| Compound | Case | Functional | Remark | ΔE_vac vs. the unmodified surface (referenced to the potential deep in the slab) [eV] |
|---|---|---|---|---|
| F-substituted a-InGaZnO4 (initially bare, 3.4 O nm⁻² replaced, 2 F for each) | 1.16 nm² supercell | r²SCAN+rVV10 | a rebuilt layer, which a real surface needn't reach; one patch of a glass that a learned potential made | 0.66 |
| initially bare rutile SnO2(110), after adsorbing 6.2 H per nm² | 1.29 nm² cell | r²SCAN+rVV10 | a rebuilt layer, which a real surface needn't reach; electrons probably enter the slab's conduction band, so it's sensitive to the cell and method; sensitive to the slab's thickness | -2.13 |
| initially unpassivated, dimerized silicon (100) in the buckled p(2×2) structure, after adsorbing 5.1 iodine atoms per nm² | 1.18 nm² supercell | r²SCAN+rVV10 | this method missed its lab check on level shifts | 0.13 |
| initially bare α-quartz SiO2(0001), closed by siloxane bridges, after replacing 3.5 O per nm² by S | 1.44 nm² supercell | rev-vdW-DF2//r²SCAN+rVV10 | - | -0.07 |
| 4H-SiC(11-20), clean before adsorbing 7.5 I nm⁻² | 1.07 nm² supercell | rev-vdW-DF2//r²SCAN+rVV10 | r2SCAN+rVV10 missed its lab check on level shifts | -0.30 |
| (2×1)-reconstructed Ge(100) with one H on every dimer atom after H→Cl exchange of 4.7 per nm² | 1.28 nm² supercell | r²SCAN+rVV10 | this method missed its lab check on level shifts | 1.34 |
| reconstructed fluorinated monoclinic HfO2(-111) surface bearing F, after adsorption of 3.1 HF/nm² | 1.31 nm² supercell | RPBE//r²SCAN+rVV10 | a rebuilt layer, which a real surface needn't reach | -0.87 |
| Si0.5Ge0.5(100)-(2×1):Cl surface (one Cl on each dimer atom) with 6.5 O per nm² then adsorbed | 1.23 nm² supercell | rev-vdW-DF2//r²SCAN+rVV10 | a rebuilt layer, which a real surface needn't reach; one random arrangement of the alloy; r2SCAN+rVV10 missed its lab check on level shifts | -0.57 |